{"compound": "TaGe2", "space_group": "#153", "method": "SOGGA", "density of states N(E) averaged over approximately E_F ± 0.4 eV [states/eV per atom]": 0.320}
{"compound": "2Ha-TaSe2", "system": "Mg_Ta, 1/8 substitution", "method": "SG4", "remark": "doubtful: the cells may differ in a second way, such as a distortion that only some of them made, so their differences needn't come from the stated change", "density of states N(E) averaged over approximately E_F ± 0.4 eV [states/eV per atom]": 0.581}
{"compound": "LaYAgZn", "space_group": "#99", "method": "DFT (r2SCAN)", "density of states N(E) averaged over approximately E_F ± 0.4 eV [states/eV per atom]": 0.858}
{"compound": "TlPdF3", "space_group": "#221", "system": "V_Tl^×, 40-atom host supercell", "method": "hybrid DFT (HSE06)", "density of states N(E) averaged over approximately E_F ± 0.4 eV [states/eV per atom]": 0.207}
{"compound": "Zr2Pt3NiSi4", "space_group": "#115", "system": "Pd_Ni, 1/4 substitution", "method": "mBEEF", "density of states N(E) averaged over approximately E_F ± 0.4 eV [states/eV per atom]": 0.352}
{"compound": "Mo2V2STe7", "space_group": "P3m1", "system": "Fe substituting for V (6-fold site), 1 in 6", "method": "rVV10", "remark": "doubtful", "density of states N(E) averaged over approximately E_F ± 0.4 eV [states/eV per atom]": 0.415, "electron spin polarization in an energy window around E_F [%]": -5.08, "net spin magnetic moment per cell [μB]": 2.968, "largest on-site spin moment [μB]": 1.268}
{"compound": "Sc2CoNiGa10", "space_group": "#123", "method": "r2SCAN+SOC", "density of states N(E) averaged over approximately E_F ± 0.4 eV [states/eV per atom]": 0.308}
{"compound": "Zr5AgSn3", "space_group": "P63/mcm", "system": "Al substituting for Ag, 1 in 4", "method": "hybrid DFT (HSE06)", "density of states N(E) averaged over approximately E_F ± 0.4 eV [states/eV per atom]": 0.545}
{"compound": "Zr6CrN7", "space_group": "#166", "system": "Cr_Zr^× (site 3 of 3), 42-atom host supercell", "method": "DFT (PBEsol)", "remark": "doubtful: it relaxed to a cell whose proportions differ from the given one's by over 8%", "density of states N(E) averaged over approximately E_F ± 0.4 eV [states/eV per atom]": 0.339, "electron spin polarization in an energy window around E_F [%]": -4.15, "net spin magnetic moment per cell [μB]": 8.394, "largest on-site spin moment [μB]": 2.139}
{"compound": "Sc4Ir2Au", "space_group": "R-3m", "system": "Mg substituting for Sc (11-fold site), 1 in 16", "method": "r2SCAN-L", "density of states N(E) averaged over approximately E_F ± 0.4 eV [states/eV per atom]": 0.573}
{"compound": "BaIrGe", "space_group": "#129", "method": "DFT (PBEsol)", "density of states N(E) averaged over approximately E_F ± 0.4 eV [states/eV per atom]": 0.607}
{"compound": "BaSn2Ge2", "space_group": "#139", "system": "Sr_Ba, 1/5 substitution", "method": "HSE03", "density of states N(E) averaged over approximately E_F ± 0.4 eV [states/eV per atom]": 0.344}
{"compound": "Co5Ge3", "space_group": "#193", "system": "Zn_Ge, 1/12 substitution", "method": "HISS", "remark": "doubtful: the run may have ended in a false, metastable or unconverged electronic or spin state", "density of states N(E) averaged over approximately E_F ± 0.4 eV [states/eV per atom]": 0.124, "electron spin polarization in an energy window around E_F [%]": 35.14, "net spin magnetic moment per cell [μB]": 28, "largest on-site spin moment [μB]": 1.658}
{"compound": "Pt2Pd5", "space_group": "#12", "system": "V_Pd^× (next to 6 Pd and 6 Pt), 28-atom host supercell", "method": "hybrid DFT (HSE06)", "density of states N(E) averaged over approximately E_F ± 0.4 eV [states/eV per atom]": 1.135}
{"compound": "LaTa2N4", "space_group": "Cmcm", "system": "Y substituting for La, 1 in 6", "method": "r2SCAN+SOC", "density of states N(E) averaged over approximately E_F ± 0.4 eV [states/eV per atom]": 0.164}
{"compound": "ordered ZrTa0.5Nb0.5Te4", "space_group": "#164", "method": "rVV10", "density of states N(E) averaged over approximately E_F ± 0.4 eV [states/eV per atom]": 0.537}
{"compound": "MnPdP", "space_group": "#189", "system": "V_Mn^×, 27-atom host supercell", "method": "DFT (r2SCAN)", "density of states N(E) averaged over approximately E_F ± 0.4 eV [states/eV per atom]": 0.542, "electron spin polarization in an energy window around E_F [%]": -4.53, "net spin magnetic moment per cell [μB]": 24.26, "largest on-site spin moment [μB]": 3.364}
{"compound": "TiNb3C2As2", "space_group": "#156", "method": "DFT (r2SCAN)", "density of states N(E) averaged over approximately E_F ± 0.4 eV [states/eV per atom]": 0.297}
{"compound": "Au3In4Sb2", "space_group": "#156", "method": "hybrid DFT (HSE06)", "density of states N(E) averaged over approximately E_F ± 0.4 eV [states/eV per atom]": 0.293}
{"compound": "CaPdIn4", "space_group": "#11", "method": "DFT (r2SCAN)", "density of states N(E) averaged over approximately E_F ± 0.4 eV [states/eV per atom]": 0.337}
{"compound": "Mg2In3MnS8", "space_group": "#166", "method": "HSE12s", "density of states N(E) averaged over approximately E_F ± 0.4 eV [states/eV per atom]": 0.133, "electron spin polarization in an energy window around E_F [%]": 98.29, "largest on-site spin moment [μB]": 4.414}
{"compound": "ScInAl", "space_group": "#187", "method": "revTPSS", "density of states N(E) averaged over approximately E_F ± 0.4 eV [states/eV per atom]": 0.438}
{"compound": "Ru5Sn7", "space_group": "I4mm", "system": "Si substituting for Sn (site 3 of 3), 1 in 21", "method": "DFT (r2SCAN)", "density of states N(E) averaged over approximately E_F ± 0.4 eV [states/eV per atom]": 0.656}
{"compound": "NbMo3", "space_group": "#123", "system": "Ti_Nb, 1/8 substitution", "method": "DFT (PBEsol)", "density of states N(E) averaged over approximately E_F ± 0.4 eV [states/eV per atom]": 0.561}